{"formula": "low-density non-crystalline InGaZnO4 (mass density 4.75 g/cm³)", "case": "O atom (bonded to 2 Ga and 1 Zn; 3.91 Å from the defect) at interstitial H (charge -1; as H on metal; nearest metals Ga at 1.6 Å, In at 2.6 Å, Zn at 2.7 Å, In at 3.4 Å and Ga at 3.6 Å)", "xc": "r2SCAN meta-GGA", "remark": "such values missed their lab check; a learned potential made the glass; usually not the lowest form at this charge", "C_Q (e²qQ/h) of ¹⁷O [MHz]": -4.97, "electric-field-gradient (EFG) asymmetry η": 0.89}